According to PBEsol ΔSCF on r²SCAN+rVV10 geometries, a surface O atom (bonded to H and Si, and to In of the adsorbate; donating an H bond to O; level with the adsorbate-free surface's top heavy atom) beside the adsorbed product of the step O-H* + InMe3 → O-InMe2* + CH4 on α-quartz SiO2(10-10) with 7.6 vicinal silanols per nm² (coverage 0.76 per nm²) (remark: its lab check passed, but had no case like this; the product may have lower forms) has an EB(O 1s) (adsorbate-free surface E_vac = 0, calibrated to one experimental line) of 538.64 eV and an oxygen 1s core-electron binding energy shift (ΔCEBE) from the same level in the substrate of 0.56 eV.
According to ωB97X-D3(BJ), the ligand-exchange pathway from AlH2F + BH3 to AlH3 + BH2F in the gas phase has a length of the reacting Al–F bond in the first reactant of 1.66 Å, an Al-F Mayer BO (reacting bond, reactant 1) of 1.08, a Hirshfeld charge of Al in the first reactant of 0.61 e, a r(B-H) for the reacting bond of reactant 2 of 1.20 Å, a Mayer bond order of the reacting B-H bond in the second reactant of 0.98 and a Hirshfeld charge at the B center of the second reactant of 0.18 e.
At the rev-vdW-DF2 level, the reaction 1/2 [ScI3]2(g) + 4 SiHCl3(g) → ScSi(s) + 3 SiCl3I(g) + 1/2 H2(g) + 3 HCl(g) (remark: this method missed its lab check, putting depositions too far uphill) shows an electronic energy change of the reaction, ΔE of 3.69 eV, a reaction free energy at 200 °C with each gas at 1 bar of 2.53 eV, a reaction free energy at 300 °C with each gas at 1 bar of 2.30 eV and a reaction free energy at 400 °C with each gas at 1 bar of 2.08 eV.
At the HSE06 level, a complex of yttrium substituting for hafnium and magnesium substituting for hafnium (Y_Hf–Mg_Hf) in monoclinic hafnium oxide (charge 0, spin 1/2, about C1 symmetry, nucleus: O with 3 Hf at 2.05 to 2.14 Å, 3.28 Å from the atom with the most spin) shows a smallest-magnitude principal value of the ¹⁷O hyperfine tensor of -2.44 MHz, a ¹⁷O principal hyperfine coupling constant (middle by magnitude) of -2.58 MHz, a principal component of A(¹⁷O) with the largest absolute value of -40.4 MHz and a core-polarization contribution to the ¹⁷O isotropic hyperfine coupling constant of 10.6 MHz.
According to RPBE on r²SCAN geometries, potassium diffusion by exchange with a vacancy in titanium disilicide (TiSi2) [No. 63] (substituting for Si, with an Si vacancy partner, cell setting a < c < b) (remark: not checked against measurements) has a vacancy–solute binding energy, positive for attraction of 1.57 eV.
According to HSE06 on r²SCAN+rVV10 geometries, antipolar orthorhombic (Pbca) Hf0.5Zr0.5O2 doped with 12.5 cat.% Al, charge-compensated by oxygen vacancies on 3.12% of the O sites (in-plane lattice fixed to the polar phase's (001) plane at +2% biaxial strain, most stable orientation of this phase, one Hf14Zr14Al4O62 special quasirandom structure) (remark: not checked against measurements) has a computed band gap Eg (counting any defect levels) of 5.23 eV.
According to HSE06//r²SCAN+rVV10, the reaction O(surface) + F2(g) → 2 F(surface) + 1/2 O2(g) on clean rutile SnO2(110) surface after O → 2 F exchange at 0.8 O sites per nm² (1.29 nm² supercell) (remark: not checked against measurements; sensitive to the slab's thickness) has a mean ΔE_rxn from zero up to this coverage of -5.10 eV.
According to HSE06, Re on Ga's site in alpha-Ga2O3 [R-3c] (remark: spin-orbit coupling matters here, and is left out; less sure for a partly filled d or f shell; the host's gap may be too narrow) has a charge-state transition level (4+/3+) referenced to the VBM of 1.31 eV, a charge-state transition level (4+/3+) under the CBM of 3.32 eV, a charge-state transition level (3+/2+) referenced to the VBM of 1.74 eV, a charge-state transition level (3+/2+) under the CBM of 2.89 eV, a charge-state transition level (2+/+) referenced to the VBM of 2.23 eV and a charge-state transition level (2+/+) under the CBM of 2.41 eV.
According to rev-vdW-DF2, an ordered monolayer of the carboxylic acid C13H26O2 (R-COOH → RCOO* + ½ H2, R = dodecyl) on clean platinum (111) surface (coverage 3.75 molecules nm⁻², 1 per surface cell) (remark: not checked against measurements) has an energy change per molecule on reaction of the gas with the uncoated surface (negative if energy is released) of -1.22 eV, a grafting energy per unit area from the vapour onto the ungrafted surface (negative = favourable) of -4.6 eV/nm² and a substrate workfunction (WF) before SAM deposition of 5.99 eV.
At the HSE06 on r²SCAN geometries level, an O atom (bonded to 2 In and 1 Ga at 1.81 to 2.23 Å) in amorphous phase of In-Ga-Zn-O with 3:2:1 cation stoichiometry (quenched sample no. 3, free of defects) (remark: such values missed their lab check; a learned potential made the glass) shows an oxygen-17 quadrupolar coupling C_Q of 4.21 MHz.
According to ωB97X-D3(BJ), the reactant complex of the gas-phase protolysis Cu(hfac)(vtms) + N2H4 → Cu(NH2NH)(vtms) + Hhfac (singlet; Hhfac: hexafluoroacetylacetone (enol), hfac: hexafluoroacetylacetonate, vtms: vinyltrimethylsilane, SiC5H12) has a r(H–O) for the bond made in the reaction of 2.15 Å and a Mayer bond index of the H-O bond that the reaction creates of 0.03.
At the RPBE on r²SCAN geometries level, B at an W site in a-Ru46W28N26 (avg. over sites) (remark: not checked against measurements; a learned potential made the glass; only 2 sites gave a value) shows an E_f of the substitutional defect relative to bulk B and bulk W of 1.23 eV.
According to GGA-PBEsol, W substituting for Cu at the (112)[1-10] symmetric tilt grain boundary in θ-CuAl2 (one solute atom per 0.83 nm²) (remark: not checked against measurements; the fracture surfaces are metastable) has a solute-induced change in the work of separation per solute atom in the Rice-Wang model, solute staying where cleavage leaves it (negative = embrittling) of 1.08 eV.
According to r²SCAN+rVV10, the Ir(111)/Pca2_1-Hf0.5Zr0.5O2(111)/Ir(111) junction in short circuit (6 cation planes thick, ordered alloy, fcc Ir strained to fit the film, abrupt single-domain model, polarization counted from cubic fluorite, polarized from bottom to top, with one O vacancy just above cation plane 5 from the bottom (by its place in the cubic fluorite), on a site that is threefold in the bulk, one per 45 Å², neutral cell) (remark: not checked against measurements; the vacancy moved to another sort of site, and these values are for that one) has an energy of vacancy formation (uncorrected, O2 reservoir at 0 K) of 3.39 eV, a number of electrons donated by the defect to the bottom electrode's own atoms (Bader analysis) of -0.01 and a Bader electron transfer from the defect to the top electrode atoms of 0.89.
According to LDA, polar orthorhombic (Pca21) ZrO2 (film orientation (101), biaxial strain -2%, switching mode uniform, path via tetragonal) (remark: the same calculation in r2SCAN+rVV10 missed its lab check; real films switch at far lower fields) has a forward intrinsic coercive field (maximum-slope estimate from the switching path) of 10.2 MV/cm and a theoretical intrinsic coercivity from the steepest slope of the polarization-reversal path, backward of 10.2 MV/cm.
At the ωB97M-V/SMD//B3LYP-D4 level, the reaction of HCl with Ge(OH)(SiH3)3 in water to give H2O and GeCl(SiH3)3 (1 M undissociated species in pure water, implicit solvent only) (remark: checked against only a few measurements) shows a G(products) − G(reactants) at 25 °C of -62.6 kJ mol⁻¹ and an electronic reaction energy ΔE of -77.8 kJ mol⁻¹.